Computed values

MoSi2-type Ti2Pd (I4/mmm) by PET-OMAD-S (machine-learned potential) → GH 48.78 GPa, VRH-averaged elastic modulus E 130.8 GPa, elastic modulus C11 196.9 GPa, elastic modulus C12 110.2 GPa, elastic modulus C13 125.0 GPa, elastic modulus C33 140.9 GPa
ZrRhPtAu (Pmmm) by PET-MAD-S 1.6 (machine-learned potential) → GH 78.28 GPa, VRH-averaged elastic modulus E 205.6 GPa, Hill-averaged Poisson ratio 0.313, longitudinal wave velocity of the polycrystalline aggregate 4.411 km s⁻¹, transverse sound velocity vt of the polycrystalline aggregate 2.300 km s⁻¹, θD from elastic constants 301.3 K
monoclinic ordered Cs₀.₅Rb₀.₅KAuBi (Pm) by GGA-PBEsol → GH 5.51 GPa, VRH-averaged elastic modulus E 14.63 GPa, highest zone-center phonon frequency of the computed cell 151.4 1/cm, formation energy referenced to the Pm phases of CsK₃Au₂Bi₂ and CsRb₃Au₂Bi₂ 5.395 meV/atom, Hill-averaged Poisson ratio 0.328, longitudinal wave velocity of the polycrystalline aggregate 1.876 km s⁻¹
tetragonal SrAu₅Zn (I4̄m2) by PET-OMat-S (machine-learned potential) → GH 18.34 GPa, VRH-averaged elastic modulus E 51.56 GPa, elastic modulus C11 109.0 GPa, elastic modulus C12 94.91 GPa, elastic modulus C13 65.19 GPa, elastic modulus C33 156.3 GPa
tetragonal ordered Ta₀.₅Nb₀.₅Au (P4/mmm) by PET-OMat-S (machine-learned potential) → GH 72.11 GPa, VRH-averaged elastic modulus E 191.0 GPa, elastic modulus C11 237.4 GPa, elastic modulus C12 155.2 GPa, elastic modulus C13 142.2 GPa, elastic modulus C33 277.7 GPa
tetragonal La₁₀CuAu (I4/mmm) by SevenNet-l3i5 (machine-learned potential) (remark: doubtful: it relaxed to a cell whose proportions differ from the given one's by over 8%) → GH 7.89 GPa, VRH-averaged elastic modulus E 21.80 GPa, highest zone-center phonon frequency of the computed cell 87.17 1/cm, formation energy referenced to the P4/mmm phases of La₅Au and La₅Cu -2.391 meV/atom, Hill-averaged Poisson ratio 0.382, longitudinal wave velocity of the polycrystalline aggregate 2.470 km s⁻¹
Ba3PtO4 (I4/mmm) by PET-MAD-S 1.6 (machine-learned potential) → GH 29.37 GPa, VRH-averaged elastic modulus E 79.59 GPa, elastic modulus C11 209.1 GPa, elastic modulus C12 121.5 GPa, elastic modulus C13 28.41 GPa, elastic modulus C33 120.7 GPa
monoclinic NiCu₂Sn₄ (C2/m) by PET-OMat-S (machine-learned potential) → GH 29.81 GPa, VRH-averaged elastic modulus E 79.44 GPa, Hill-averaged Poisson ratio 0.332, longitudinal wave velocity of the polycrystalline aggregate 3.835 km s⁻¹, transverse sound velocity vt of the polycrystalline aggregate 1.922 km s⁻¹, θD from elastic constants 238.8 K